HSE06 run on Mg4NiAu2 [R-3m], (10-10) surface, 3.9 Å film finished: E_vac − E_F = 3.6 eV
PBEsol run on Mg2YIn3 [Cmmm], (100) surface plane, 4.5 Å film finished: E_vac − E_F = 3.6 eV
HSE06 run on MgY2S3 [I4/mmm], (110) surface plane, 10.7 Å film finished: E_vac − E_F = 2.2 eV
HSE06 run on Hf3Zr2Se10, neutral Se vacancy (V_Se) (site 3 of 5) in a sheet, 30-atom cell (remark: doubtful) finished: E_vac − E_F = 4.7 eV